DFT results

Calculations on Ca6CN2Te (P4/mmm, No. 123) with MACE-MPA-0 (machine-learned potential) yield an energy of formation of -0.6 eV/atom.

Calculations on SbAgSn2In2 (P-6m2, No. 187) with PET-OMat-S (machine-learned potential) yield an energy of formation of 0.1 eV/atom.